* Al3PAs2 (P3m1), +2.4% biaxial strain in the (0001) plane, other dimensions held: GGA-PBEsol low-frequency dielectric constant 12
* ordered Pd<sub>2</sub>Ge<sub>0.5</sub>Si<sub>0.5</sub> (Pmmn, No. 59), under 6 GPa pressure: GGA-PBE cell volume per atom 14 A^3/atom
* FeAu<sub>2</sub>Ni (P4/mmm, No. 123): WC cell volume per atom 14 A^3/atom
* Ir<sub>3</sub>NiGeSi<sub>3</sub> (Pm, No. 6): r²SCAN cell volume per atom 14 A^3/atom
* In<sub>2</sub>AlN<sub>3</sub> (Imm2, No. 44): PW91 electron effective mass 0.10 m_0
* Sn<sub>3</sub>Ge<sub>4</sub>S<sub>7</sub> (C2/m, No. 12): PET-OMat-S (machine-learned potential) lowest optical phonon frequency at Γ (imaginary shown as negative) -95.95 cm-1
* YRh<sub>3</sub>C (Pm-3m, No. 221), [111] axis strained uniaxially by +3%: DFT-LDA cell volume per atom 14 A^3/atom
* SbTaS<sub>4</sub> (P-6m2, No. 187): rVV10 cell volume per atom 22 A^3/atom
* Fe<sub>7</sub>Ni (P-6m2, No. 187): GGA-PBEsol DOS within ~0.2 eV of E<sub>F</sub> 1.245 states/eV per atom, degree of spin polarisation around E<sub>F</sub> -4.35 %, maximum site-projected spin moment 1.015 Bohr magnetons
* ordered Sn<sub>1.5</sub>Ge<sub>0.5</sub>C (P3m1, No. 156): PET-MAD-S 1.6 (machine-learned potential) elastic tensor component C<sub>44</sub> 40.30 GPa, isotropic Poisson ratio (VRH) 0.280, Vickers hardness (empirical model) 6.911 GPa, polycrystalline P-wave velocity 4.839 km s⁻¹, transverse acoustic velocity v<sub>T</sub> in polycrystalline form 2.675 km s⁻¹, elastic-constant Debye temperature T<sub>D</sub> 329.2 K
* Zn3S2Se (Imm2), -2% biaxial strain in the (010) plane: Stillinger-Weber (force field) cell volume per atom 21 A^3/atom
* EuPbSeTe (R3m, No. 160): SevenNet-0 (machine-learned potential) elastic tensor component C<sub>44</sub> 27.30 GPa
* lithia (Li<sub>2</sub>O) (Fm-3m, No. 225), (111) biaxial strain, ε = +1%: LAK energy difference ΔE with respect to the unstrained lattice 0.142 meV/atom, average in-plane normal stress (+ tensile, − compressive) 1.634 GPa
* zinc metasilicate (ZnSiO<sub>3</sub>) (Cm, No. 8): HSE06@PBE theoretical band gap E<sub>g</sub> 3.0 eV
* rock-salt cadmium telluride: GGA-PBE bulk modulus K 47 GPa; vs measured: bulk modulus 68.7 GPa (6-coordinate, high-pressure phase)
* barium iodide (BaI<sub>2</sub>) (Pnma, No. 62): PBEsol+D3 lowest optical phonon frequency at Γ (imaginary shown as negative) 27.19 cm-1